Calculated properties

## TiAl8 (I4/mmm), (001) surface, 5.8 Å film
DFT (r2SCAN) results
remark: doubtful
density of states within about 0.2 eV of the Fermi energy: 0.516 states/eV per atom

## AlYC (Cmcm), (110) facet, 16.2 Å film
hybrid DFT (HSE06) results
density of states within about 0.2 eV of the Fermi energy: 0.287 states/eV per atom

## InHf6N (R-3)
DFT (LDA) results
density of states within about 0.2 eV of the Fermi energy: 0.838 states/eV per atom

## InY2La (I-4m2), (100) facet, 9.5 Å film
DFT (r2SCAN) results
density of states within about 0.2 eV of the Fermi energy: 1.331 states/eV per atom

## Nb4W3Mo4, (110) film, about 9 Å thick (on the ordered crystal's own axes), with Co for the outermost W
DFT (LDA) results
density of states within about 0.2 eV of the Fermi energy: 0.965 states/eV per atom
spin polarisation in the vicinity of the Fermi level: -2.16 %
maximum atom-resolved spin moment: 0.140 Bohr magnetons

## Ni4Pd2Co (R3m)
optPBE-vdW results
density of states within about 0.2 eV of the Fermi energy: 1.450 states/eV per atom
spin polarisation in the vicinity of the Fermi level: -73.66 %
maximum atom-resolved spin moment: 1.766 Bohr magnetons

## Heusler AlPd2Sc (Fm-3m), (110) facet, 4.5 Å film
vdW-DF-cx results
density of states within about 0.2 eV of the Fermi energy: 0.563 states/eV per atom

## Al4CuCo3 (P4/mmm), (110) facet, 8.0 Å film
hybrid DFT (HSE06) results
density of states within about 0.2 eV of the Fermi energy: 0.274 states/eV per atom

## Hf5ScC6 (C2/m), (010) facet, 14.7 Å film
DFT-PBEsol results
density of states within about 0.2 eV of the Fermi energy: 0.321 states/eV per atom

## Y2CuAl3 (P3m1), (11-20) surface, 6.6 Å film
r2SCAN+D3(BJ)-ATM results
density of states within about 0.2 eV of the Fermi energy: 0.688 states/eV per atom

## Ta2Mo3S5Se5 (Cm), sheet, 2 layers
SG4 results
density of states within about 0.2 eV of the Fermi energy: 0.433 states/eV per atom

## Al4Cr3 (I4/mmm), (100) facet, 7.5 Å film
DFT-PBEsol results
remark: doubtful
density of states within about 0.2 eV of the Fermi energy: 0.714 states/eV per atom
spin polarisation in the vicinity of the Fermi level: -11.82 %
maximum atom-resolved spin moment: 3.049 Bohr magnetons

## K2IrO4 (C2/m), (001) surface, 11.6 Å film
DFT (r2SCAN) results
density of states within about 0.2 eV of the Fermi energy: 0.378 states/eV per atom
spin polarisation in the vicinity of the Fermi level: 98.17 %
maximum atom-resolved spin moment: 0.402 Bohr magnetons

## NiIr (I41/amd), (100) facet, 5.4 Å film
TM results
density of states within about 0.2 eV of the Fermi energy: 1.605 states/eV per atom

## AlPt2Ti (P4/mmm), (110) facet, 8.0 Å film
r2SCAN+SOC results
density of states within about 0.2 eV of the Fermi energy: 0.748 states/eV per atom

## InPd2Th2 (P4/mbm)
DFT-PBEsol results
density of states within about 0.2 eV of the Fermi energy: 0.750 states/eV per atom
shear modulus (VRH average): 35.99 GPa
polycrystalline Young's modulus (Hill): 97.58 GPa
elastic modulus C11: 150.1 GPa
elastic modulus C12: 82.56 GPa
elastic modulus C13: 100.2 GPa

## Sn3NiPt2La3, (10-10)-oriented film, about 13 Å thick (on the ordered crystal's own axes), with Lu for the outermost La
DFT-PBEsol results
density of states within about 0.2 eV of the Fermi energy: 0.546 states/eV per atom

## In2Ag2Au3 (P-1), (001) facet, 19.8 Å film
MS-B86bl results
remark: doubtful
density of states within about 0.2 eV of the Fermi energy: 0.340 states/eV per atom

## Ru6TiSi5 (Cmmm), (010) facet, 6.2 Å film
DFT-PBEsol results
density of states within about 0.2 eV of the Fermi energy: 0.533 states/eV per atom

## Al3Mn, (100)-oriented film, about 9 Å thick
DFT (r2SCAN) results
density of states within about 0.2 eV of the Fermi energy: 0.394 states/eV per atom
spin polarisation in the vicinity of the Fermi level: 31.35 %
maximum atom-resolved spin moment: 4.057 Bohr magnetons

## Pt4Si (P4/nmm), (100) facet, 5.9 Å film
DFT (r2SCAN) results
remark: doubtful
density of states within about 0.2 eV of the Fermi energy: 0.859 states/eV per atom

## ScLa4, (110)-oriented film, about 8 Å thick ({100} on the underlying cubic axes)
WC results
density of states within about 0.2 eV of the Fermi energy: 1.761 states/eV per atom

## NbPtGe (Pnma), (001) surface, 3.7 Å film
hybrid DFT (HSE06) results
density of states within about 0.2 eV of the Fermi energy: 0.517 states/eV per atom

## Ti4N3 (I4/mmm), (100) surface, 10.4 Å film
DFT (LDA) results
density of states within about 0.2 eV of the Fermi energy: 0.603 states/eV per atom